Calculated properties

Calculations on Np2AmO6 (P-3m1) with r2SCAN+U yield an average interband ε₂ between 800 and 2500 nm of 3.0.